Simulation summary

Task: estimate the r²SCAN result for Zr2Rh4Zn3 (C2/m).
Answer: CIELAB lightness L* 77, CIELAB a* 1, b* coordinate in CIELAB colour space 4 and C*_ab 4

Task: estimate the r²SCAN result for Sc6Pt13In4 (Im-3m).
Answer: CIELAB lightness L* 78, CIELAB a* -2, b* coordinate in CIELAB colour space -2 and C*_ab 3

Q: What does r²SCAN give for La2Ag3 (I4/mmm)?
A: The CIELAB lightness L* is 79, the CIELAB a* is 2, the b* coordinate in CIELAB colour space is 5 and the C*_ab is 6.

Task: estimate the r²SCAN+rVV10 result for TaPdSe5 (Cmcm).
Answer: CIELAB lightness L* 74, CIELAB a* -1, b* coordinate in CIELAB colour space 6 and C*_ab 6